Calculations on orthorhombic CeSCl in Pbca with r2SCAN+rVV10 yield a nearest neighbours (Ce–S) of 2.81 Å and a nearest neighbours (Ce–Cl) of 2.90 Å.